Calculated properties

binary-encounter-Bethe (BEB) theory on Hartree-Fock orbitals with an ωB97M-V threshold gives gaseous HfCpF3 (name: (cyclopentadienyl)trifluorohafnium) (remark: not checked against measurements; Hartree-Fock's electronic state may differ from DFT's) a maximum total ionisation cross section by electron impact of 15.5 Å² and an electron impact energy at maximum σ_ion of 92 eV.
PBEsol on r2SCAN geometries gives slip by 1/3[-12-10] on the (10-10) plane in hexagonal Zn (P63/mmc) (remark: not checked against measurements) an unstable stacking energy, atoms relaxed only perpendicular to the fault plane of 636 mJ/m².
harmonic transition-state theory on RPBE//rev-vdW-DF2 gives the reaction Rh(cod)(Cp)* → Rh(cyclo[CH2CH2CHCHCH2CHCHCH])(Cp)* + H* on Rh(111) (cod: 1,5-cyclooctadiene) (remark: the reactant is unbound in this method, so this means little) a log10 kf(200 °C) in s⁻¹ of 5.0, a log10 kf(300 °C) in s⁻¹ of 6.4 and a log10 kf(400 °C) in s⁻¹ of 7.5.
r2SCAN with a full core hole gives an O atom (neighbours Ga at 1.87 Å (which has 4 O), Ga at 1.91 Å (3 O), In at 2.12 Å (5 O); 3.0 Å from the defect) at an O vacancy (charge 0; the missing O was bonded to 1 In, 1 Ga and 1 Zn; nearest metals Ga at 1.5 Å, Zn at 1.7 Å, In at 2.1 Å, Ga at 2.8 Å and Ga at 3.3 Å) in underdense amorphous InGaZnO4 of density 5.53 g/cm³ (1 eV line broadening, absolute energy scale set by the measured peak of ZnO) (remark: such values missed their lab check; a learned potential made the glass) a photon energy at which the O K-edge absorption cross section first reaches 0.25 Mb of 532.28 eV, a centroid energy of the O K-edge absorption spectrum between 528 and 548 eV of 538.33 eV, an oxygen K-edge absorption peak energy (1st of 3 peaks) of 534.7 eV, an O K-edge NEXAFS peak energy (2nd peak out of 3) of 541.5 eV and an O K-edge XANES peak position (peak 3 of 3) of 545.8 eV.
transition-state theory on r2SCAN+rVV10 gives dimethylbis(methylcyclopentadienyl)hafnium adsorbed on a full inhibitor layer of (dimethylamino)trimethylsilane (bound by SiMe3(NMe2) + H* → SiC3H9* + C2H7N; 2.5 per nm²) on amorphous HfO2 with 6.7 OH/nm² (10 Pa gas pressure, 1.19 nm² cell) (remark: not checked against measurements; one patch of a glass that a learned potential made; with estimated vibrations) a log10 θ_mol,eq (fractional, non-reactive) at 250 °C of -8.2.
r2SCAN+rVV10 gives ZrO2 (Pca2₁) ((111) film, ε_biax = -2%, homogeneous ferroelectric switching, layer-swapping path (polar to spacer, spacer to polar)) (remark: this method missed its lab check; real films switch at far lower fields) a homogeneous-switching coercive field from the path's steepest slope, forward of 8.9 MV/cm and an intrinsic switching field from the maximum slope of the energy path, backward of 9.0 MV/cm.
r2SCAN-D4//ωB97X-D3(BJ) predicts that the gas-phase dissociative ionization e⁻ + TMDSO → (CH3)2SiHOSi(CH3)2 + H⁺ + 2 e⁻ (parent molecule: 1,1,3,3-tetramethyldisiloxane) (remark: not checked against measurements) has a reaction threshold energy from thermochemistry at 0 K of 17.42 eV.
transition-state theory on optB88-vdW//r2SCAN+rVV10 predicts that the reaction MoF6 → MoF5* + F* at a full inhibitor layer of trimethoxy(propyl)silane (bound by Si(nPr)(OMe)3 + H* → SiC5H13O2* + CH4O; 2.8 per nm²) on amorphous SiO2 with 4.1 OH/nm² (10 Pa gas pressure, 1.45 nm² cell) (remark: not checked against measurements; an inhibitor lifts off the surface, over an unknown barrier; an unconfirmed saddle; includes a rearrangement of the surface; one patch of a glass that a learned potential made; the product can fall back, so it assumes a further step that takes 1 s; the slab has a lower form; with estimated vibrations) has a log10 of the net rate per site in s⁻¹ at 250 °C, ignoring competing reactions of -14.3, a log10 of the net rate per site in s⁻¹ at 400 °C, ignoring competing reactions of -13.9 and a log10 of the net rate per site in s⁻¹ at 550 °C, ignoring competing reactions of -13.5.
RPBE//rev-vdW-DF2 gives an adlayer of OH on silicon-terminated RhSi (011) of MnP prototype (lattice constants b < a < c) (surface cell area 1.58 nm²) (remark: not checked against measurements) an E_form per adsorbate (mean, 0.6 nm⁻², reference states H2O(g), H2(g)) of -0.95 eV, an E_form per adsorbate (mean, 2.5 nm⁻², reference states H2O(g), H2(g)) of -0.96 eV and an E_form per adsorbate (mean, 5.1 nm⁻², reference states H2O(g), H2(g)) of -0.97 eV.
detailed balance with unit sticking on optB88-vdW//rev-vdW-DF2 predicts that Hdmpd adsorbed on Ru(10-11) (Hdmpd: 2,4-dimethyl-1,3-pentadiene) (remark: the same calculation in rev-vdW-DF2 missed its lab check on binding energies) has a log10 of the rate constant for desorption in s⁻¹ at 200 °C of -9.2, a log10 of the rate constant for desorption in s⁻¹ at 300 °C of -4.2 and a log10 of the rate constant for desorption in s⁻¹ at 400 °C of -0.7.
optB88-vdW//rev-vdW-DF2 predicts that Ru(chd) adsorbed on Al-terminated RuAl(100) precovered with 9.3 Al per nm² (1.07 nm² cell, chd: 1,3-cyclohexadiene) (remark: the same calculation in rev-vdW-DF2 missed its lab check on clean surfaces) has a formation energy E_f with respect to solid ruthenium and gaseous CH4 and H2 of 4.01 eV and a shift in adsorption energy vs. the clean surface (positive if weaker) of -1.31 eV.
r2SCAN ΔSCF predicts that the mean line of the regular O atoms 3 to 5.5 Å from the metal in the amorphous HfO2 in a stack of metal-insulator-metal stack (amorphous HfO2, TiN(001) electrodes, O excess of 5.2 atoms/nm²) (remark: one small model of the interface; the stack has a lower, rebuilt form; the oxide's binding energies are probably too high) has an O 1s core-electron binding energy (CEBE) from the Fermi level, with one-line calibration to experiment of 530.04 eV.
LDA on rescaled PBEsol geometries gives the (3 2 -1) free surface of MoSi2 (C11b structure, unreconstructed, vicinal to (110), third lowest-energy edge termination in PBEsol at midway chemical potentials, whose least coordinated atom is Mo with 5 neighbours, with 1 fewer Si atom per period than the crystal and its terraces would have) (remark: not checked against measurements) an electron work function of 4.10 eV.
PW6B95-D3(BJ)//ωB97X-D3(BJ) predicts that an intermediate in the gas-phase ligand metathesis TiF4 + AlI3 → TiF3I + AlFI2 (singlet state, after bond formation but before bond cleavage) (remark: not checked against measurements) has an enthalpy change from the free reactants at 298 K of -77.8 kJ/mol.
TASK on r2SCAN+rVV10 geometries gives wurtzite Al0.67Sc0.33N(0001) sandwiched between short-circuited Zr-terminated ZrB2(0001) electrodes (film thickness: 8 cation planes, alloy order: zigzag minority-cation chains, electrodes: AlB2-type ZrB2 strained to the film, interfaces: abrupt, single domain) (remark: the same calculation in HSE06 missed its lab check; carriers spilled into the film in r2SCAN+rVV10, so barriers and fields reflect a pinned band edge, not the interface) an n-type Schottky barrier with polarisation pointing away from the interface of -0.35 eV, an n-type SBH (polarization into the interface) of 1.46 eV, a p-type SBH (polarization away from the interface) of 4.42 eV and an EF − EV at the interface that the polarisation points towards of 2.62 eV.
r2SCAN on HSE06 geometries gives a vacancy of N in wurtzite GaN (P63mc) (charge 0, spin 1/2, about Cs symmetry, nucleus: Ga with 4 N at 1.94 to 1.95 Å, 3.2 Å from the atom with the most spin) (remark: the isotropic part lacks core polarization; in a test radical the isotropic part was over 25% off the all-electron value) an A_iso(⁶⁹Ga) of 74.5 MHz and a dipolar hyperfine coupling T(⁶⁹Ga) (A∥ = A_iso + 2T) of 4.52 MHz.
PBEsol with spin–orbit coupling + Landauer transport gives the Σ85 (760)[001] symmetric tilt grain boundary in fcc Ir (remark: the same calculation in r2SCAN missed its lab check; a lower structure may exist; the boundary changed form in its last relaxation) an area-specific resistance of 0.182 fΩ m², a mean electron reflectance of 26.0 % and a Landauer conductance per unit area of 1.426 ×10¹⁵ S/m².
transition-state theory on ωB97M-V//PBE0-D3(BJ) predicts that the gas-phase reaction SbH2(OMe) → SbH + MeOH (remark: not checked against measurements; the products need a change of spin) has a log10(k∞/s⁻¹) at 200 °C of -8.6, a log10(k∞/s⁻¹) at 300 °C of -4.8 and a log10(k∞/s⁻¹) at 400 °C of -2.0.
HSE06 on r2SCAN+rVV10 geometries gives HfO2:In (Pca2₁, 6.25% cation-site substitution, 1.56% of O sites vacant for charge balance) ((111) film, εxx = εyy = +2%, single SQS cell (Hf30In2O63)) (remark: not checked against measurements) a calculated band-gap energy (counting any defect levels) of 5.11 eV.
PBEsol gives wurtzite GaN with Mg on 25% of the cation sites and W on 8.33% of the cation sites (stress-free, one quasi-random Ga32Mg12W4N48 cell) (remark: the same calculation in r2SCAN+rVV10 missed its lab check) an ε∞,⊥ of 6.43 and an ε∞,∥ of 6.66.
LAK + Boltzmann transport with a constant mean free path predicts that cubic BaPt4Ge12 (Im-3) (geometry optimized at the r²SCAN level) (remark: the same calculation in r2SCAN missed its lab check) has a Hall carrier density at 295 K from the absolute value of the average Hall coefficient of 1.21 ×10²² cm⁻³ and a μH(295 K) per nm of mean free path of 2.68 cm² V⁻¹ s⁻¹.
r2SCAN+rVV10 gives monoclinic HfO2, space group P21/c, doped with magnesium (6.25% of cation sites) and containing 3.12% compensating oxygen vacancies (zero external stress, random alloy modelled by one Hf30Mg2O62 SQS) (remark: not checked against measurements) a total energy relative to the ferroelectric orthorhombic phase (Pca21) of -47.1 meV per formula unit.
r2SCAN gives one Li atom inserted into a silicon-rich a-SiN:H network containing 13% hydrogen (q = +1, mean over supercells) (remark: the glass is a bond-switching model) a total spin moment at the transition state (TS) of the hop of 0 Bohr magnetons, a nearest-neighbor distance of Li at the transition state of migration of 1.84 angstrom and a saddle-point strain energy of the amorphous network during migration of 0.67 eV.
HSE06-D3(BJ)//r2SCAN+rVV10 gives the etch step (*N)2(*NH)Hf(NH2) + HF(g) + H2O(g) → (*N)2(*NH)HfF + H2O(g) + NH3(g) (HF replacing NH2, with H2O as the proton's relay; Hf in place of the reacting Si atom; the site also has a dative bond to *NH) on β-phase Si3N4 (0001) surface functionalized with NH2 at 6.0 groups/nm² and NH at 6.0 groups/nm² (1.50 nm² surface cell) a calculated band gap of the thin slab before the reaction step, including surface states of 4.13 eV, a vacuum-referenced highest occupied eigenvalue of the slab prior to the step of -4.86 eV, a slab conduction band minimum (CBM) including surface states, relative to vacuum, before reaction of -0.73 eV, a calculated band gap Eg of the thin slab after reaction (surface states included, any gas-phase product removed) of 4.33 eV, a highest occupied orbital energy ε_HOMO of the slab relative to E_vac (post-step, any volatile product removed) of -5.13 eV and a lowest unoccupied energy level of the slab relative to vacuum after the reaction step and removal of any gaseous product of -0.80 eV.